La- and F-doped o-Hf$_{0.5}$Zr$_{0.5}$O$_{2}$ (Pca2₁), La on 6.25% of cation sites and F on 3.12% of anion sites, zero stress, one Hf$_{15}$Zr$_{15}$La$_{2}$O$_{62}$F$_{2}$ SQS supercell, coherent switching, oxygen moving across the cation planes, Pbcm pathway by DFT-PBEsol (remark: the same calculation in r2SCAN+rVV10 missed its lab check; real films switch at far lower fields) -> intrinsic coercive field from max. dE/dP along the path, forward switching 16.3 MV/cm, intrinsic coercive field from the maximum slope of the switching path, backward 15.7 MV/cm
polar orthorhombic (Pca2_1) HfO$_{2}$, Y on 6.25% of cation sites, Sc on 6.25% of cation sites, compensating O vacancies on 3.12% of O sites, σ = 0, one Hf$_{28}$Y$_{2}$Sc$_{2}$O$_{62}$ SQS supercell, coherent polarization reversal with polar/spacer layer exchange by DFT-r2SCAN (remark: the same calculation in r2SCAN+rVV10 missed its lab check; real films switch at far lower fields) -> intrinsic coercive field from max. dE/dP along the path, forward switching 10.2 MV/cm, intrinsic coercive field from the maximum slope of the switching path, backward 8.4 MV/cm
Hf$_{0.5}$Zr$_{0.5}$O$_{2}$ (Pca2₁) doped with Sn at 12.5% of the cation sublattice, σ = 0, one Hf$_{14}$Zr$_{14}$Sn$_{4}$O$_{64}$ SQS supercell, coherent polarization reversal with polar/spacer layer exchange by DFT (LDA) (remark: the same calculation in r2SCAN+rVV10 missed its lab check; real films switch at far lower fields) -> intrinsic coercive field from max. dE/dP along the path, forward switching 15.5 MV/cm, intrinsic coercive field from the maximum slope of the switching path, backward 15.3 MV/cm
HfO$_{2}$ (Pca2₁) doped with Si at 3.12% of the cation sublattice, σ = 0, one Hf$_{31}$SiO$_{64}$ SQS supercell, coherent polarization reversal with polar/spacer layer exchange by r²SCAN+rVV10 (remark: this method missed its lab check; another path to the same state is lower; real films switch at far lower fields) -> intrinsic coercive field from max. dE/dP along the path, forward switching 13.4 MV/cm, intrinsic coercive field from the maximum slope of the switching path, backward 13.4 MV/cm
wurtzite GaN with Mg on 33.3% of the cation sites and Nb on 16.7% of the cation sites, stress-free, one quasi-random Ga24Mg16Nb8N48 cell, uniform polarization reversal through the layered hexagonal structure by DFT-r2SCAN (remark: the same calculation in r2SCAN+rVV10 missed its lab check; real films switch at far lower fields) -> intrinsic coercive field from max. dE/dP along the path, forward switching 14.2 MV/cm, intrinsic coercive field from the maximum slope of the switching path, backward 16.4 MV/cm
Hf$_{0.5}$Zr$_{0.5}$O$_{2}$:Y (Pca2₁, 6.25% cation-site substitution, 1.56% of O sites vacant for charge balance), +3% biaxially strained (111) film, disorder represented by a single Hf$_{15}$Zr$_{15}$Y$_{2}$O$_{63}$ SQS, concerted polarization flip via Pbcm as the oxygens pass between cations from one side of their plane to the other by DFT-r2SCAN (remark: the same calculation in r2SCAN+rVV10 missed its lab check; real films switch at far lower fields) -> intrinsic coercive field from max. dE/dP along the path, forward switching 19.2 MV/cm, intrinsic coercive field from the maximum slope of the switching path, backward 17.8 MV/cm
polar orthorhombic (Pca2_1) HfO$_{2}$, Al on 6.25% of cation sites, Ce on 3.12% of cation sites, compensating O vacancies on 1.56% of O sites, σ = 0, one Hf$_{29}$Al$_{2}$CeO$_{63}$ SQS supercell, coherent polarization reversal with polar/spacer layer exchange by DFT-PBEsol (remark: the same calculation in r2SCAN+rVV10 missed its lab check; another path to the same state is lower; real films switch at far lower fields) -> intrinsic coercive field from max. dE/dP along the path, forward switching 15.1 MV/cm, intrinsic coercive field from the maximum slope of the switching path, backward 10.4 MV/cm
polar orthorhombic (Pca21) HfO2 with Y on 6.25% of the cation sites and Nb on 6.25% of the cation sites, stress-free, one quasi-random Hf28Y2Nb2O64 cell, uniform polarization reversal through the tetragonal structure by DFT-r2SCAN (remark: the same calculation in r2SCAN+rVV10 missed its lab check; real films switch at far lower fields) -> intrinsic coercive field from max. dE/dP along the path, forward switching 17.1 MV/cm, intrinsic coercive field from the maximum slope of the switching path, backward 15.9 MV/cm
ZrO$_{2}$ (Pca2₁) doped with Ce at 12.5% of the cation sublattice, σ = 0, one Zr$_{28}$Ce$_{4}$O$_{64}$ SQS supercell, coherent polarization reversal with polar/spacer layer exchange by DFT (LDA) (remark: the same calculation in r2SCAN+rVV10 missed its lab check; real films switch at far lower fields) -> intrinsic coercive field from max. dE/dP along the path, forward switching 7.7 MV/cm, intrinsic coercive field from the maximum slope of the switching path, backward 7.4 MV/cm
Hf$_{0.5}$Zr$_{0.5}$O$_{2}$:Be (Pca2₁, 3.12% cation-site substitution, 1.56% of O sites vacant for charge balance), zero stress, one Zr$_{16}$Hf$_{15}$BeO$_{63}$ SQS supercell, coherent switching, oxygen moving across the cation planes, Pbcm pathway by r²SCAN+rVV10 (remark: this method missed its lab check; real films switch at far lower fields) -> intrinsic coercive field from max. dE/dP along the path, forward switching 14.4 MV/cm, intrinsic coercive field from the maximum slope of the switching path, backward 14.4 MV/cm
polar orthorhombic (Pca21) HfO2, (111) film at -1% biaxial strain, uniform polarization reversal with oxygen crossing the cation planes, through Pbcm by DFT (LDA) (remark: the same calculation in r2SCAN+rVV10 missed its lab check; real films switch at far lower fields) -> intrinsic coercive field from max. dE/dP along the path, forward switching 18.0 MV/cm, intrinsic coercive field from the maximum slope of the switching path, backward 18.0 MV/cm
Hf$_{0.5}$Zr$_{0.5}$O$_{2}$:Ca (Pca2₁, 3.12% cation-site substitution, 1.56% of O sites vacant for charge balance), +2% biaxially strained (111) film, disorder represented by a single Zr$_{16}$Hf$_{15}$CaO$_{63}$ SQS, concerted polarization flip, polar and spacer layers exchanging roles by r²SCAN+rVV10 (remark: this method missed its lab check; another path to the same state is lower; real films switch at far lower fields) -> intrinsic coercive field from max. dE/dP along the path, forward switching 12.9 MV/cm, intrinsic coercive field from the maximum slope of the switching path, backward 12.3 MV/cm
polar orthorhombic (Pca2_1) Hf$_{0.5}$Zr$_{0.5}$O$_{2}$, Al on 6.25% of cation sites, Ge on 3.12% of cation sites, compensating O vacancies on 1.56% of O sites, zero stress, one Zr$_{15}$Hf$_{14}$Al$_{2}$GeO$_{63}$ SQS supercell, coherent switching, oxygen moving across the cation planes, Pbcm pathway by r²SCAN+rVV10 (remark: this method missed its lab check; real films switch at far lower fields) -> intrinsic coercive field from max. dE/dP along the path, forward switching 18.4 MV/cm, intrinsic coercive field from the maximum slope of the switching path, backward 16.3 MV/cm
Gd- and Ta-codoped o-ZrO$_{2}$ (Pca2₁), Gd at 6.25% and Ta at 6.25% of the cation sublattice, unstressed, one Zr$_{28}$Gd$_{2}$Ta$_{2}$O$_{64}$ SQS, uniform polarization inversion, polar → tetragonal → reversed polar by DFT (LDA) (remark: the same calculation in r2SCAN+rVV10 missed its lab check; probably an upper bound; real films switch at far lower fields) -> intrinsic coercive field from max. dE/dP along the path, forward switching 9.4 MV/cm, intrinsic coercive field from the maximum slope of the switching path, backward 9.6 MV/cm
polar orthorhombic (Pca21) Hf0.5Zr0.5O2 with Lu on 12.5% of the cation sites and Ta on 12.5% of the cation sites, stress-free, one quasi-random Hf12Zr12Lu4Ta4O64 cell, uniform polarization reversal through the tetragonal structure by DFT (LDA) (remark: the same calculation in r2SCAN+rVV10 missed its lab check; real films switch at far lower fields) -> intrinsic coercive field from max. dE/dP along the path, forward switching 13.5 MV/cm, intrinsic coercive field from the maximum slope of the switching path, backward 13.8 MV/cm
AlN (wurtzite), La content 8.33% of cation sites, (0001)-oriented film at +1% epitaxial strain, biaxial, one Al$_{44}$La$_{4}$N$_{48}$ special quasirandom structure, uniform switching through the hexagonal layered (h-BN-type) phase by r²SCAN+rVV10 (remark: this method missed its lab check; real films switch at far lower fields) -> intrinsic coercive field from max. dE/dP along the path, forward switching 32.4 MV/cm, intrinsic coercive field from the maximum slope of the switching path, backward 31.9 MV/cm
ZrO$_{2}$:Sr (Pca2₁, 3.12% cation-site substitution, 1.56% of O sites vacant for charge balance), (001)-oriented film at +1% epitaxial strain, biaxial, one Zr$_{31}$SrO$_{63}$ special quasirandom structure, uniform switching through the t-phase by DFT (LDA) (remark: the same calculation in r2SCAN+rVV10 missed its lab check; the tetragonal structure is distorted; real films switch at far lower fields) -> intrinsic coercive field from max. dE/dP along the path, forward switching 9.9 MV/cm, intrinsic coercive field from the maximum slope of the switching path, backward 5.7 MV/cm
wurtzite GaN with Mg on 6.25% of the cation sites and compensating vacancies on 2.08% of the N sites, stress-free, one quasi-random Ga45Mg3N47 cell, uniform polarization reversal through the layered hexagonal structure by DFT (LDA) (remark: the same calculation in r2SCAN+rVV10 missed its lab check; real films switch at far lower fields) -> intrinsic coercive field from max. dE/dP along the path, forward switching 40.9 MV/cm, intrinsic coercive field from the maximum slope of the switching path, backward 42.3 MV/cm
ZrO$_{2}$ (Pca2₁) doped with Ti at 6.25% of the cation sublattice, unstressed, one Zr$_{30}$Ti$_{2}$O$_{64}$ SQS, uniform polarization inversion, polar → tetragonal → reversed polar by DFT-r2SCAN (remark: the same calculation in r2SCAN+rVV10 missed its lab check; real films switch at far lower fields) -> intrinsic coercive field from max. dE/dP along the path, forward switching 7.6 MV/cm, intrinsic coercive field from the maximum slope of the switching path, backward 10.0 MV/cm
Ta- and N-doped o-HfO$_{2}$ (Pca2₁), Ta on 12.5% of cation sites and N on 6.25% of anion sites, zero stress, one Hf$_{28}$Ta$_{4}$O$_{60}$N$_{4}$ SQS supercell, coherent switching, oxygen moving across the cation planes, Pbcm pathway by DFT-r2SCAN (remark: the same calculation in r2SCAN+rVV10 missed its lab check; real films switch at far lower fields) -> intrinsic coercive field from max. dE/dP along the path, forward switching 17.5 MV/cm, intrinsic coercive field from the maximum slope of the switching path, backward 17.8 MV/cm
polar orthorhombic (Pca21) ZrO$_{2}$, (111) film, ε$_{biax}$ = +1%, homogeneous ferroelectric switching, layer-swapping path (polar to spacer, spacer to polar) by DFT-r2SCAN (remark: the same calculation in r2SCAN+rVV10 missed its lab check; real films switch at far lower fields) -> intrinsic coercive field from max. dE/dP along the path, forward switching 9.6 MV/cm, intrinsic coercive field from the maximum slope of the switching path, backward 9.6 MV/cm
polar orthorhombic (Pca2_1) ZrO$_{2}$, La on 3.12% of cation sites, Gd on 3.12% of cation sites, compensating O vacancies on 1.56% of O sites, σ = 0, one Zr$_{30}$LaGdO$_{63}$ SQS supercell, coherent polarization reversal with polar/spacer layer exchange by DFT (LDA) (remark: the same calculation in r2SCAN+rVV10 missed its lab check; real films switch at far lower fields) -> intrinsic coercive field from max. dE/dP along the path, forward switching 8.0 MV/cm, intrinsic coercive field from the maximum slope of the switching path, backward 5.7 MV/cm
polar orthorhombic (Pca21) Hf$_{0.5}$Zr$_{0.5}$O$_{2}$, +2% biaxially strained (001) film, disorder represented by a single Hf$_{16}$Zr$_{16}$O$_{64}$ SQS, concerted polarization flip via Pbcm as the oxygens pass between cations from one side of their plane to the other by DFT-r2SCAN (remark: the same calculation in r2SCAN+rVV10 missed its lab check; real films switch at far lower fields) -> intrinsic coercive field from max. dE/dP along the path, forward switching 16.2 MV/cm, intrinsic coercive field from the maximum slope of the switching path, backward 16.2 MV/cm
Al$_{0.67}$Sc$_{0.33}$N (wurtzite), La content 16.7% of cation sites, (0001)-oriented film at +1% epitaxial strain, biaxial, one Al$_{24}$Sc$_{16}$La$_{8}$N$_{48}$ special quasirandom structure, uniform switching through the hexagonal layered (h-BN-type) phase by DFT-PBEsol (remark: the same calculation in r2SCAN+rVV10 missed its lab check; real films switch at far lower fields) -> intrinsic coercive field from max. dE/dP along the path, forward switching 18.7 MV/cm, intrinsic coercive field from the maximum slope of the switching path, backward 23.3 MV/cm